Simulation summary

HfTa3O8 (Pmmm, #47)
functional: PBEsol
atomic volume: 11.9 A^3/atom

La3GdO6 (P3m1)
functional: MACE-MPA-0 (machine-learned potential)
bulk modulus K: 113 GPa

Sr2HfSnO6 (P4/mmm, #123)
functional: PBE
atomic volume: 14.1 A^3/atom

Hf2NTe (Pmm2, #25)
functional: LDA
formation energy: -0.95 eV per atom